Simulation summary

| compound | space group | case | method | remark | result |
|---|---|---|---|---|---|
| perovskite SrZrO3 | - | (001) film at -3% biaxial strain, space group P21/m | r²SCAN+rVV10 | not checked against measurements | share of O in the valence band edge 0.95; share of Zr in the conduction band edge 0.83; share of Sr in the conduction band edge 0.10; share of O in the conduction band edge 0.07 |
| H2O2 adsorbed on bare rutile TiO2(110) | - | coverage 0.87 per nm², intact | ωB97M-V//r²SCAN+rVV10 | depends on the slab's thickness | adsorption energy (negative if bound) -1.17 eV |
| NiSi | Pnma | randomly placed P atoms on Si sites, 6.2 per 100 lattice sites, or 12% of the Si sites | LDA on PBEsol geometries | - | density of states at the Fermi level 0.32 states/(eV atom) |
| hydroxylated wurtzite ZnO(0001), with 5.6 bridging OH per nm² | - | surface Zn atom (bonded to 3 O, and to O of the adsorbate; 1.4 Å below the adsorbate-free surface's top heavy atom) beside the adsorbed product of the step O-H* + MoO2Cl2 → O-MoO2Cl* + HCl, coverage 0.92 per nm² | r²SCAN ΔSCF on r²SCAN+rVV10 geometries | its lab check passed, but had no case like this; the slab has an unscreened polarization field; the slab's own field lowers the top's lines by roughly 0.2 eV against the substrate's; the product may have lower forms | core-level Zn 2p3/2 binding-energy shift (relative to the substrate's own line) 0.28 eV; initial-state part of the Zn 2p3/2 shift (relative to the substrate's own line) 0.26 eV |